DFT results

TlMgCsCl6(11-20) surface [#149], 13.3 Å film
functional: PET-MAD-S 1.6+D3(BJ) (machine-learned potential)
surface energy γ: 0.25 J m-2

WZnO4 [#14]
functional: DFT (r2SCAN)
lattice parameter along the a axis: 5.542 angstrom
lattice parameter b: 4.674 angstrom
lattice constant c: 5.565 angstrom
density ρ: 7.804 g/cm3
average distance from each atom to its closest neighbor: 1.907 angstrom
β angle of the conventional unit cell: 112.4 °
experiment: WZnO4 (sanmartinite (wolframite type), P2/c): density = 7.872 g/cm³ (298 K, X-ray density, X-ray diffraction)

Sr4CaB3N6 [Im-3m], P substituting for N, 1 in 12
functional: r²SCAN+D4
DOS near E_F (about ±0.4 eV): 0.288 states/eV per atom

W2TiMoTe8 [Pmm2], Sb substituting for Ti, 1 in 4
functional: r²SCAN+rVV10
lattice parameter along the a axis: 3.600 angstrom
lattice parameter b: 14.12 angstrom
lattice constant c: 6.243 angstrom
⟨d_NN⟩ (dopant site, 6-fold coordination): 2.937 angstrom
relative variation of the volume per atom: 1.488 %

Ti3C2N [C2/m], Zr substituting for Ti (site 2 of 2), 1 in 15
functional: hybrid DFT (HSE06)
DOS near E_F (about ±0.4 eV): 0.200 states/eV per atom

Pt5Sn [C2/m], (100) surface, 8.3 Å film
functional: DFT (r2SCAN)
computed VBM–CBM gap: 0.00 eV

Mo2TaN3 [#162]
functional: DFT-PBEsol
remark: without LO-TO splitting
highest Γ-point phonon frequency: 619 1/cm

cubic PdSe2, O-on-Se substitution, 1 in 16
functional: DFT-PBEsol
DOS near E_F (about ±0.4 eV): 0.574 states/eV per atom

GaMn8Ti3 [#156], Hf-on-Ti substitution (next to 12 Mn and 4 Ti), 1 in 9
functional: vdW-DF-cx
DOS near E_F (about ±0.4 eV): 1.156 states/eV per atom

In2S3 [P-1], Se substituting for S (site 1 of 3), 1 in 18
functional: GW (G0W0 from PBEsol)
computed maximum gap around the Fermi energy: 1.890 eV
computed energy gap between occupied and unoccupied states: 1.890 eV
experiment: undoped In2S3 (I41/amd): band gap = 2.1 eV

Ni2CuTi5 [#139]
functional: EAM (force field)
mean atomic volume: 15.3 Å³ per atom

ZrMo3S6Te2 [#44]
functional: rVV10
E_form: -0.85 eV per atom